| Crystal | Space group | Method | Result |
|---|---|---|---|
| Zr4AsTe5 | C2/m | r2SCAN+rVV10 | states at the Fermi level per eV per atom of its element (Zr 4d) 0.67; states at the Fermi level per eV per atom of its element (As 4s) 0.005; states at the Fermi level per eV per atom of its element (As 4p) 0.035; states at the Fermi level per eV per atom of its element (Te 5s) 0.004; states at the Fermi level per eV per atom of its element (Te 5p) 0.15 |
| Zr₃CrTe₈ | R3̄m, rhombohedral | r2SCAN+rVV10 | states at the Fermi level per eV per atom of its element (Cr 3d) 0.12; states at the Fermi level per eV per atom of its element (Zr 4d) 0.18; states at the Fermi level per eV per atom of its element (Te 5s) 0.003; states at the Fermi level per eV per atom of its element (Te 5p) 0.29 |
| AlGa₃Ni₄Y₂ | P4̄m2, tetragonal | r2SCAN | states at the Fermi level per eV per atom of its element (Y 4d) 0.87; states at the Fermi level per eV per atom of its element (Ni 3d) 0.60; states at the Fermi level per eV per atom of its element (Ga 4s) 0.054; states at the Fermi level per eV per atom of its element (Ga 4p) 0.55; states at the Fermi level per eV per atom of its element (Al 3p) 0.63 |
| AlRuMnV | P4mm, tetragonal | r2SCAN | states at the Fermi level per eV per atom of its element (V 3d) 0.92; states at the Fermi level per eV per atom of its element (Mn 3d) 0.99; states at the Fermi level per eV per atom of its element (Ru 4d) 0.78; states at the Fermi level per eV per atom of its element (Al 3p) 0.19 |